Computed values

CHGNet 0.3.0 (machine-learned potential) gives CaF2-type cobalt disilicide (+1% biaxial strain parallel to (110)) a total energy per atom referenced to zero strain of 0.971 meV/atom and a ⟨σ<sub>∥</sub>⟩ (tension positive) of 1.238 GPa.

r²SCAN+rVV10 gives GeBi4Te7 (P-3m1) (-2% biaxial strain in the (0001) plane) a total energy per atom referenced to zero strain of 6.322 meV/atom and a ⟨σ<sub>∥</sub>⟩ (tension positive) of -1.543 GPa.

PET-MAD-S 1.6 (machine-learned potential) gives lanthanum lutetium oxide (#62) (+1% biaxial strain parallel to (001)) a total energy per atom referenced to zero strain of 2.033 meV/atom and a ⟨σ<sub>∥</sub>⟩ (tension positive) of 2.225 GPa.

r²SCAN gives CaScCu<sub>2</sub>Pb<sub>2</sub> (#164) (+1% biaxial strain parallel to (0001)) (remark: doubtful) a total energy per atom referenced to zero strain of 2.189 meV/atom.

SevenNet-l3i5 (machine-learned potential) gives NbRh<sub>2</sub>Hg (#139) (+1% biaxial strain parallel to (001)) (remark: doubtful: it relaxed to a cell whose proportions differ from the given one's by over 8%) a total energy per atom referenced to zero strain of 0.297 meV/atom and a ⟨σ<sub>∥</sub>⟩ (tension positive) of 0.244 GPa.

r²SCAN gives Al<sub>6</sub>P<sub>2</sub>AsSb<sub>3</sub> (#156) ((11-20)-plane biaxial strain: +3%, cell clamped out of plane) a total energy per atom referenced to zero strain of 22.01 meV/atom and a ⟨σ<sub>∥</sub>⟩ (tension positive) of 4.380 GPa.

Hartree-Fock gives ordered In<sub>0.5</sub>Ga<sub>0.5</sub>P<sub>0.25</sub>As<sub>0.75</sub> (#160) ((10-10)-plane biaxial strain: +3%, cell clamped out of plane) a total energy per atom referenced to zero strain of 26.06 meV/atom and a ⟨σ<sub>∥</sub>⟩ (tension positive) of 4.933 GPa.

r²SCAN gives monoclinic hafnium oxide (-2% biaxial strain parallel to (010)) a total energy per atom referenced to zero strain of 8.314 meV/atom and a ⟨σ<sub>∥</sub>⟩ (tension positive) of -5.661 GPa.

HSE06 predicts that ordered In<sub>0.6</sub>Ga<sub>0.4</sub>P<sub>0.4</sub>Sb<sub>0.6</sub> (#160) (uniaxial [0001] strain of +1%) has a total energy per atom referenced to zero strain of 0.892 meV/atom and a uniaxial stress σ (positive in tension) of 0.991 GPa.

PBEsol predicts that dolomite CaMgC<sub>2</sub>O<sub>6</sub> (uniaxial [0001] strain of +1.5%) has a total energy per atom referenced to zero strain of 0.455 meV/atom and a uniaxial stress σ (positive in tension) of 1.239 GPa.

N12 gives ferroelectric lithium niobate (#161) (+1% biaxial strain parallel to (11-20)) a total energy per atom referenced to zero strain of 1.117 meV/atom and a ⟨σ<sub>∥</sub>⟩ (tension positive) of 2.391 GPa.

Hartree-Fock predicts that Ag<sub>2</sub>CdGeSeTe<sub>3</sub> (#8) (uniaxial [100] strain of +2%) has a total energy per atom referenced to zero strain of 1.858 meV/atom and a uniaxial stress σ (positive in tension) of 0.834 GPa.

PBEsol predicts that Cs<sub>4</sub>AuCuAs<sub>2</sub> (#12) (uniaxial [100] strain of -1.5%) has a total energy per atom referenced to zero strain of 0.448 meV/atom and a uniaxial stress σ (positive in tension) of -0.272 GPa.

rSCAN predicts that K<sub>2</sub>HfH<sub>6</sub> (#189) ((0001)-plane biaxial strain: +1.5%, cell clamped out of plane) has a total energy per atom referenced to zero strain of 0.729 meV/atom and a ⟨σ<sub>∥</sub>⟩ (tension positive) of 1.396 GPa.

LDA gives BeZn<sub>3</sub>Te<sub>4</sub> (#115) (+1.2% biaxial strain parallel to (100)) a total energy per atom referenced to zero strain of 2.423 meV/atom and a ⟨σ<sub>∥</sub>⟩ (tension positive) of 1.321 GPa.

LDA gives RbAsS2 (Cc) ((010) plane strained biaxially by +2%) a total energy per atom referenced to zero strain of 3.479 meV/atom and a ⟨σ<sub>∥</sub>⟩ (tension positive) of 0.905 GPa.

WC predicts that SiSe2 (I-42d) (+3.6% biaxial strain in the (001) plane, other dimensions held) has a total energy per atom referenced to zero strain of 6.824 meV/atom and a ⟨σ<sub>∥</sub>⟩ (tension positive) of 1.266 GPa.

BEEF-vdW predicts that PbCdSn<sub>2</sub>Se<sub>4</sub> (#10) (+1.6% biaxial strain parallel to (001)) has a total energy per atom referenced to zero strain of 2.862 meV/atom and a ⟨σ<sub>∥</sub>⟩ (tension positive) of 1.035 GPa.

r²SCAN gives Cs<sub>2</sub>HfCl<sub>4</sub>Br<sub>2</sub> (#12) ((100)-plane biaxial strain: +3%, cell clamped out of plane) a total energy per atom referenced to zero strain of 4.747 meV/atom and a ⟨σ<sub>∥</sub>⟩ (tension positive) of 0.674 GPa.

PBEsol gives Na2Ga2OSe3 (C2) (-1% uniaxial strain along [010]) a total energy per atom referenced to zero strain of 0.283 meV/atom and a uniaxial stress σ (positive in tension) of -0.401 GPa.

Tersoff (force field) predicts that ordered Ge<sub>0.25</sub>Si<sub>0.75</sub> (#10) ((010)-plane biaxial strain: -1.5%, cell clamped out of plane) has a total energy per atom referenced to zero strain of 6.659 meV/atom and a ⟨σ<sub>∥</sub>⟩ (tension positive) of -3.557 GPa.

PET-OMat-S (machine-learned potential) gives B3 beryllium sulfide ((110)-plane biaxial strain: +2%, cell clamped out of plane) a total energy per atom referenced to zero strain of 8.236 meV/atom and a ⟨σ<sub>∥</sub>⟩ (tension positive) of 4.338 GPa.

PBEsol predicts that LaAuSO<sub>2</sub> (#4) ((001)-plane biaxial strain: -3.6%, cell clamped out of plane) has a total energy per atom referenced to zero strain of 18.72 meV/atom and a ⟨σ<sub>∥</sub>⟩ (tension positive) of -4.511 GPa.

r²SCAN+D3(BJ)-ATM+SOC predicts that hafnium tungstate (#164) (-1.6% biaxial strain parallel to (0001)) has a total energy per atom referenced to zero strain of 3.263 meV/atom and a ⟨σ<sub>∥</sub>⟩ (tension positive) of -2.014 GPa.